DFT results

[r²SCAN] Zr3O4F4 (space group P-43m, #215): magnetization M = 0.00 μB/atom
[r²SCAN] PbGaBr3 (space group R3c, #161): conduction-band density of states effective mass = 4.173 m0, smallest principal value of the conduction-band effective mass tensor = 0.948 m0, largest principal value of the conduction-band effective mass tensor = 1.45 m0, energy separation to the next conduction band at the CBM = 0.13 eV, hole DOS mass = 1.48 m0, smallest principal effective mass of holes = 0.803 m0
[r²SCAN] Al2BC (space group R-3m): magnetization M = 0.00 μB/atom
[vdW-DF3-opt2] indium oxide iodide (space group Pmmn, #59): volumetric mass density = 5.87 g/cm3, ΔE vs. competing phases = 32 meV/atom